HSE06 hybrid DFT run on CuMoTiHf (space group P4mm) finished: N(E) within ~0.2 eV of E_F = 0.655 states/eV per atom, Fermi velocity averaged over the Fermi surface = 4.543 10⁵ m/s
HISS run on InTi2TaB (space group P4/mmm) finished: N(E) within ~0.2 eV of E_F = 0.476 states/eV per atom
BEEF-vdW run on InY3N (space group Pm-3m), +1.5% biaxial strain in the (001) plane finished: N(E) within ~0.2 eV of E_F = 0.437 states/eV per atom, energy relative to the unstrained structure = 5.774 meV per atom, half-trace of the in-plane stress tensor (compression negative) = 2.680 GPa
r2SCAN meta-GGA run on Mo4W5 (space group I4/mmm), -1% biaxial strain in the (100) plane finished: N(E) within ~0.2 eV of E_F = 0.456 states/eV per atom, energy relative to the unstrained structure = 6.004 meV per atom, half-trace of the in-plane stress tensor (compression negative) = -6.147 GPa
DFT (PBEsol) run on PtPdPb (space group C2/m) finished: N(E) within ~0.2 eV of E_F = 0.386 states/eV per atom, G_Hill = 31.94 GPa, VRH Young's modulus = 89.08 GPa, Poisson's ratio (Hill) = 0.394, aggregate compressional wave velocity V_P = 3.409 km s⁻¹, v_t (polycrystal) = 1.424 km s⁻¹
TPSS run on IrPtGeSi (space group Pmc21) finished: N(E) within ~0.2 eV of E_F = 0.142 states/eV per atom
LAK run on Zn2CaBaSi2 (space group P-3m1) finished: N(E) within ~0.2 eV of E_F = 0.165 states/eV per atom
r2SCAN meta-GGA run on Ga2Ag2Sc (space group I4/mmm), on the lattice of YAg2Ga2 finished: N(E) within ~0.2 eV of E_F = 0.520 states/eV per atom
DFT-LDA run on Ag2YSi2 (space group I4/mmm) finished: N(E) within ~0.2 eV of E_F = 0.205 states/eV per atom
DFT (PBEsol) run on Ga4HgZnAg2Y2 (space group C222) finished: N(E) within ~0.2 eV of E_F = 0.342 states/eV per atom
DFT (PBEsol) run on VTl2F4 (space group I4/mmm), +2.4% biaxial strain in the (001) plane finished: N(E) within ~0.2 eV of E_F = 0.464 states/eV per atom, spin polarisation in the vicinity of the Fermi level = 78.56 %, largest atomic spin magnetic moment = 2.143 Bohr magnetons, energy relative to the unstrained structure = 4.245 meV per atom, half-trace of the in-plane stress tensor (compression negative) = 1.737 GPa
N12 run on Ni6GeAs (space group P4/mmm), on the lattice of Ni6SnAs finished: N(E) within ~0.2 eV of E_F = 0.648 states/eV per atom
DFT-LDA run on ZnCuAuPt (space group Pmmm) finished: N(E) within ~0.2 eV of E_F = 0.173 states/eV per atom, Fermi velocity averaged over the Fermi surface = 8.148 10⁵ m/s
HSE06 hybrid DFT run on TaVMoP3 (space group Cm) finished: N(E) within ~0.2 eV of E_F = 0.355 states/eV per atom
DFT-LDA run on NiZrSi2 (space group P4/nmm), on the lattice of TiNiSi2 finished: N(E) within ~0.2 eV of E_F = 0.549 states/eV per atom
DFT (PBEsol) run on Al4PN2Sb (space group P-4m2) finished: N(E) within ~0.2 eV of E_F = 0.226 states/eV per atom, G_Hill = 38.98 GPa, VRH Young's modulus = 104.5 GPa, C11 = 158.7 GPa, C12 = 91.03 GPa, C13 = 87.63 GPa
rVV10 run on 1T-NbSe2, +3.6% shear strain between [11-20] and [0001] finished: N(E) within ~0.2 eV of E_F = 0.648 states/eV per atom, Fermi velocity averaged over the Fermi surface = 4.276 10⁵ m/s, energy relative to the unstrained structure = 1.351 meV per atom, shearing stress (τ) = 0.527 GPa
DFT (PBEsol) run on SrEuSb2As2 (space group Pm) finished: N(E) within ~0.2 eV of E_F = 0.737 states/eV per atom, largest atomic spin magnetic moment = 6.694 Bohr magnetons
DFT (PBEsol) run on SnPd2Mg (space group Fm-3m) finished: N(E) within ~0.2 eV of E_F = 0.352 states/eV per atom, Fermi velocity averaged over the Fermi surface = 9.702 10⁵ m/s
WC run on Hg3Pt2Sr (space group P6/mmm), on the lattice of SrPt2Zn3 finished: N(E) within ~0.2 eV of E_F = 0.385 states/eV per atom
r2SCAN meta-GGA run on CuAuSrGe2 (space group I-4m2), +0.75% biaxial strain in the (001) plane finished: N(E) within ~0.2 eV of E_F = 0.303 states/eV per atom, energy relative to the unstrained structure = 0.843 meV per atom, half-trace of the in-plane stress tensor (compression negative) = 0.952 GPa
mBEEF run on IrTaGe (space group P-6m2), on the lattice of HfIrGe finished: N(E) within ~0.2 eV of E_F = 0.245 states/eV per atom, Fermi velocity averaged over the Fermi surface = 4.252 10⁵ m/s
vdW-DF3-opt1 run on Rh2IrAl3 (space group P4/mmm) finished: N(E) within ~0.2 eV of E_F = 0.297 states/eV per atom
HSE03 run on Sn3CdSe4 (space group P4/mmm), +1.5% shear strain between [100] and [001] finished: N(E) within ~0.2 eV of E_F = 0.058 states/eV per atom, energy relative to the unstrained structure = 0.338 meV per atom, shearing stress (τ) = 0.272 GPa